Computed values

Compound	Space group	System	Functional	Remark	Result
Si₂N₂O	Cmc2₁	F dopant on an O site paired with the H interstitial, charge -1, spin 1/2, about Cs symmetry, nucleus: O with 2 Si at 1.62 Å, 3.32 Å from the atom with the most spin	HSE06	this charge is never the stable one	principal ¹⁷O hyperfine value (smallest in size) -3.85 MHz; principal ¹⁷O hyperfine value (middle in size) -3.95 MHz; principal ¹⁷O hyperfine value (largest in size) -9.50 MHz; core-polarization part of the isotropic ¹⁷O hyperfine coupling 1.24 MHz
In-Ga-Zn oxide (amorphous, 5:1:6 metal atomic ratio)	-	O atom (bonded to 1 In and 3 Zn; 3.25 Å from the defect) at an O vacancy (charge 0; the missing O was bonded to 2 In and 2 Zn; nearest metals In at 1.4 Å, Zn at 2.2 Å, Zn at 2.6 Å, Zn at 2.6 Å and In at 2.7 Å)	r²SCAN	not checked against measurements; a learned potential made the glass; with the core hole its sign may differ	initial-state O 1s binding-energy shift (relative to its element's mean in the defect-free film) -0.03 eV; initial-state O 1s binding-energy shift (relative to the same atom without the defect) 0.15 eV
bare W(110) versus amorphous SiO2 with 4.1 OH per nm²	-	initial uptake of (cyclopentadienyl)tris(dimethylamido)hafnium after the inhibitor benzotriazole (100 Pa; a full layer wherever it stays), precursor at 10 Pa	transition-state theory on rev-vdW-DF2//r2SCAN+rVV10 (no better than guessing on published processes)	this method missed its lab check on sticking probabilities; first steps on ideal surfaces, not a film's selectivity; one patch of a glass that a learned potential made; the slab has a lower form; this approach missed its lab check on selectivity; uptake on SiO2 is rough; uptake on W(110) is rough	log10 of the uptake rate on W(110) over that on SiO2 (150 °C) -7.6; log10 of the uptake rate on W(110) over that on SiO2 (250 °C) -6.8; log10 of the uptake rate on W(110) over that on SiO2 (350 °C) -6.4
a-InZnO (In:Zn = 1:3)	-	In atom (neighbours O at 2.03, 2.11, 2.15, 2.20 and 2.31 Å; H at 2.35 Å; nearest metal Zn at 2.85 Å; 2.35 Å from the defect) at interstitial H (charge 0; as H on metal; nearest metals Zn at 1.8 Å, Zn at 2.0 Å, In at 2.3 Å, In at 3.0 Å and Zn at 3.1 Å)	HSE06 on r2SCAN geometries	a learned potential made the glass; the structure isn't a minimum in HSE06; this method's Ga and In couplings were 30 to 70% too small in two measured radicals; the isotropic part lacks core polarization; this form is never the stable one in HSE06	isotropic ¹¹⁵In hyperfine coupling -104 MHz; principal ¹¹⁵In hyperfine value (smallest in size) -96.0 MHz; principal ¹¹⁵In hyperfine value (middle in size) -105 MHz; principal ¹¹⁵In hyperfine value (largest in size) -111 MHz